Calculated properties

Compound  Space group  Case  Functional  Remark  Result
TaSi2  P6222, no. 180  freestanding 0.78-nm-thick (10-11)-oriented thin film, atomic layers: 20, termination: Si on both faces, as-cut spacing to next Si layer: 0.67 Å  PBEsol + non-self-consistent spin-orbit coupling on rescaled r2SCAN geometries  -  density of states at the Fermi level 0.461 states/(eV atom)
pristine surface of amorphous HfO2  -  surface Hf atom (bonded to 6 O, and to O of the adsorbate; 2.0 Å below the adsorbate-free surface's top heavy atom) beside reacted acetylacetone (enol) (split into C5H7O2 (on Hf) and H (on O)), surface coverage 0.84 nm⁻²  r2SCAN ΔSCF on r2SCAN+rVV10 geometries  its lab check passed, but had no case like this; one small patch, and a learned potential made the glass; its calibration, in a metal, may not carry over; other products may be lower; less sure for a transition metal in a compound  core-level Hf 4f7/2 binding energy (from the vacuum level of the adsorbate-free surface, calibrated to one measured line) 21.93 eV
hexagonal GaN (P63mc) with Sb substituting for 6.25% of the N atoms (2.7×10²¹ cm⁻³)  -  periodic charge-neutral doping, pristine r2SCAN lattice constants, SOC not included  HSE06 on r2SCAN geometries  not checked against measurements; the valence band edge is ill-defined  computed mean energy of the lowest Sb p level in the gap (above the valence band edge) 0.21 eV; computed bottom of the lowest Sb p level in the gap (above the valence band edge) -0.020 eV; computed top of the lowest Sb p level in the gap (above the valence band edge) 0.29 eV; filling of the lowest Sb p level in the gap 100 %; share on Sb of the lowest Sb p level in the gap 40 %
ordered In0.125Al0.875N  Cm, no. 8  K atom occupying an In lattice site (K(In)), ordered alloy, elemental reference states for all atomic chemical potentials  HSE06 hybrid DFT  not checked against measurements  formation energy with Fermi level at valence band top (charge -2) 10.32 eV
the gas-phase dissociative electron attachment e⁻ + AlCl2(NHtBu) → AlCl2 + NHtBu⁻  -  -  CCSD(T)//ωB97X-D3(BJ)  not checked against measurements  thermochemical threshold energy at 0 K 3.54 eV
bare (110) face of W  -  one impact of a neutral 25 eV Xe atom, incidence along the surface normal, impact parameter 0.87 Å with respect to first-layer W and 0.84 Å with respect to W at 2.1 Å depth, surface temperature 0 K, depth counted downward from the top host atom  r2SCAN molecular dynamics  one trajectory, not a mean  kinetic energy of the slab (at 60.8 fs) 9.03 eV; kinetic energy of the slab (at 89 fs) 9.29 eV; kinetic energy of the slab (at 137.9 fs) 7.76 eV; kinetic energy of the slab (at 161.4 fs) 5.19 eV; kinetic energy of the slab (at 184.9 fs) 4.26 eV; kinetic energy of the slab (at 231.8 fs) 6.23 eV
Al  Fm-3m, no. 225  indium impurity atom on the (111) facet, unreconstructed vicinal (332) surface, close-packed B-type steps (triangular microfacet), terrace width 13.1 Å, In adatom in an fcc hollow site on the terrace, one per 8.5 Å of step length  DFT (PBEsol)  not checked against measurements; on a coarse k-mesh  energy above its best site as an adatom on the terrace 0.04 eV
c-BN  -  N on the B site (N(B)), overall spin moment 1 μB when the defect charge is -1, 0 μB when it is -2, metastable arrangement when it is -1  r2SCAN meta-GGA  such values missed their lab check  relaxation energy (charge -1, from the geometry of charge -2) 0.64 eV; Huang Rhys factor (charge -1, from the geometry of charge -2) 8.0; effective phonon energy (charge -1, along the -1/-2 configuration coordinate) 69 meV; relaxation energy (charge -2, from the geometry of charge -1) 0.81 eV; Huang Rhys factor (charge -2, from the geometry of charge -1) 9.2; effective phonon energy (charge -2, along the -1/-2 configuration coordinate) 80 meV
rhombohedral Bi2Se3  R-3m, no. 166  Be atom occupying a Bi lattice site (Be(Bi))  DD-RSH-CAM  -  distance from the Be atom to its nearest neighbour, Se (charge +1) 2.23 Å; displacement of the Be atom from the lattice site (charge +1) 0.91 Å; distance from the Be atom to its nearest neighbour, Se (charge -1) 2.19 Å; displacement of the Be atom from the lattice site (charge -1) 1.03 Å
the reaction CH3CH2I* → C2H5* + I* on Ru(0001) precovered with 1.3 PhEt per nm²  -  1.59 nm² cell, PhEt: ethylbenzene  optB88-vdW//rev-vdW-DF2  the same calculation in rev-vdW-DF2 missed its lab check on clean surfaces' barriers  activation barrier from the adsorbed reactant 0.39 eV; reverse activation barrier from the separately adsorbed products 1.75 eV
rutile TiO2 supercell (8 formula units) containing 1 oxygen vacancy and 2 Ga substituting for Ti  -  most energetically favorable configuration examined, (101) film epitaxially constrained to the IrO2 lattice, symmetry P1, ideal rutile parent-cell axes  r2SCAN+rVV10  not checked against measurements; for one orientation of the dopants; the film keeps a shear from its dopants' order  lattice constant a 4.620 Å; lattice constant b 4.475 Å; lattice constant c 2.985 Å
V_O–Cl complex near the a-HfO2/1L-MoS2 interface  -  1.1 Å into the a-HfO2 from interface 1  HISS  one site in one model; the defect moves or rebonds away from this site; a lower structure may be missing; not checked against measurements  passivation reaction energy (negative if exothermic) exchanging atoms with Cl2 molecules (Fermi level at mid-gap of monolayer MoS2) -0.46 eV; passivation reaction energy (negative if exothermic) from HCl, releasing 1/2 H2 (Fermi level at mid-gap of monolayer MoS2) 0.56 eV